| crystal | space group | system | functional | magnetization M [μB/atom] |
|---|---|---|---|---|
| CrBr3 | - | sheet, +1% biaxial strain in its plane | optB86b-vdW | 0.75 |
| Li3Mn2NiO6 | C2/m | - | r2SCAN meta-GGA | 0.00 |
| RuNi₂ | Fm-3m, #225 | - | DFT (PBE) | 1.09 |
| Sr2SmIn | Fm-3m | - | DFT (PBE) | 1.68 |
| Mn₂GaAlPb₂ | P4mm, #99 | - | SCAN | 1.20 |
| Gd2IrCo2Ge5 | Ima2 | - | PBE+U | 1.37 |
| FeNiB | Ima2, #46 | +1.2% uniaxial strain along [010] | DFT-LDA | 0.77 |
| ScFe₂P₂ | P4/nmm, #129 | - | DFT (PBE) | 0.00 |
| CoNi4Cu5 | P-6m2 | +3% biaxial strain in the (0001) plane | AM05 | 0.19 |
| Ni₄TiGeO₈ | F-43m, #216 | +2.25% biaxial strain in the (111) plane, other dimensions held | DFT (PBE) | 0.57 |
| Fe2As | P4/nmm | spins alternating (100) planes | DFT (PBEsol) | 0.00 |
| RbLiMnO3 | Cmcm | - | PBE+U | 0.00 |